We ran DFT (r2SCAN) on Ti3AlCa4Si4O19F [P-1] and found that its average volume of calcium atoms by Bader partitioning is 11.8 Å^3, its average volume of aluminum atoms by Bader partitioning is 3.2 Å^3, its average volume of titanium atoms by Bader partitioning is 6.7 Å^3, its average volume of silicon atoms by Bader partitioning is 2.8 Å^3, its average volume of oxygen atoms by Bader partitioning is 14.2 Å^3 and its average volume of fluorine atoms by Bader partitioning is 11.4 Å^3. We ran DFT (r2SCAN) on MgPdPtAu [Pmmm] and found that its D(EF) is 0.51 per eV per atom.